Task: estimate the r2SCAN result for a dicalcium manganate(010) slab (space group #55) (9.2 Å film).
Answer: surface formation energy 1.8 J m-2

Task: estimate the PBEsol result for the (11-20) surface of NiAg2Al5 (space group R3m) (4.3 Å film).
Answer: calculated band gap 0.0 eV

Q: What does HSE06 give for Sc_{Nb} in Zr₂Nb₃Fe (space group #166) (8.33% Sc)?
A: The electronic density of states near the Fermi level (within about 0.4 eV) is 0.648 states/eV per atom.

Task: estimate the HSE06 result for InGa₂AlSe₆ (space group #15).
Answer: a-axis lattice constant 12.64 Å, unit cell dimension b 11.58 Å, length of lattice vector c 6.686 Å, density 5.250 g/cm3, ⟨dNN⟩ 2.451 Å and interaxial angle β in the conventional cell 102.6 °

Task: estimate the r2SCAN result for neutral Hᵢ in Sn₃GeSi₁₀ (space group #8) (42-atom cell, from the pure elements).
Answer: defect formation energy 0.9 eV

Q: What does PBEsol give for Mg_{In} (5-fold site) in CaAg₂In₂ (space group #69) (1 in 12)?
A: The a-axis lattice constant is 6.102 Å, the unit cell dimension b is 6.112 Å, the length of lattice vector c is 24.90 Å, the average of the 5 shortest interatomic distances from the doping site is 2.744 Å and the relative change in mean atomic volume is -0.051 %.

Q: What does rVV10 give for a neutral I interstitial in InAlI4 (space group P21/m) (24-atom cell)?
A: The net spin magnetic moment per cell is 1 Bohr magnetons and the maximum spin magnetic moment on a single atom is 0.259 Bohr magnetons.

Task: estimate the SCAN+rVV10 result for molybdenum phosphide (space group #156).
Answer: electronic density of states near the Fermi level (within about 0.4 eV) 0.374 states/eV per atom

Q: What does r2SCAN give for neutral V_{Na} in NaFe₂BiO₆ (space group #146) (40-atom cell)?
A: The net spin magnetic moment per cell is 31 Bohr magnetons and the maximum spin magnetic moment on a single atom is 3.402 Bohr magnetons.

Task: estimate the TASK result for Al₅P₂AsSb₂ (space group #44).
Answer: hole effective mass (harmonic mean over directions) 0.323 m_e

Task: estimate the r2SCAN result for a Rb₂LiTiCl₆(10-10) slab (space group #164) (6.0 Å film).
Answer: surface formation energy 0.1 J m-2

Task: estimate the r2SCAN result for Sr substituting for K (site 1 of 2) in K3LaBr6 (space group R-3) (1 in 12).
Answer: a-axis lattice constant 8.272 Å, length of lattice vector c 20.62 Å, average of the 6 shortest interatomic distances from the doping site 3.088 Å and relative change in mean atomic volume -0.410 %

Q: What does LDA give for HfZrWIr (space group #216)?
A: The electronic density of states near the Fermi level (within about 0.4 eV) is 0.752 states/eV per atom.

Task: estimate the r2SCAN result for a neutral Pt vacancy (next to 3 Ni and 9 Pt) in CoPt2Ni2 (space group R3m) (35-atom cell).
Answer: average outward movement of the atoms coordinating the defect site -0.054 Å and largest displacement of a host atom 0.076 Å

Task: estimate the vdW-DF-cx result for neutral V_{Zn} in Li₂MgZnN₂ (space group #160) (24-atom cell, from the pure elements) (remark: doubtful: it includes the strain energy of another functional's geometry).
Answer: defect formation energy 2.8 eV

Q: What does AM05 give for KLi₂As (space group #59)?
A: The formation energy is -0.5 eV/atom.